Calculated properties

isolated Ni⁰–As⁰ atom pair, lowest-energy electronic solution found, vs. two non-interacting atoms by scalar-relativistic LDA (remark: not checked against measurements) => interaction energy at a separation of 0.6 Å 801.5 eV, interaction energy at a separation of 0.7 Å 463.5 eV, interaction energy at a separation of 0.8 Å 273.9 eV, interaction energy at a separation of 0.9 Å 161.1 eV, interaction energy at a separation of 1 Å 93.55 eV, interaction energy at a separation of 1.1 Å 54.58 eV